At the r²SCAN+rVV10 level, V_{S}^{0} in 2H-MoS2 [P63/mmc] (S-rich conditions) shows a defect formation energy of 3.10 eV. At the r2SCAN level, the (101) surface of La3V2N6 [I4/mmm] (ending in VN over N) shows a tensile surface stress averaged over directions of 2.7 N/m. At the r²SCAN with HSE06 band edges level, V_{Ga} in AlGa3P4 [P-43m] (under the most favorable growth conditions for the defect) shows a formation energy with Fermi level in mid gap of 3.23 eV. At the r2SCAN level, a (010)-oriented surface of ZnRh2V [Pmmm] (terminated by half a plane of Rh, with Zn beneath) shows a surface energy of 2.47 J/m².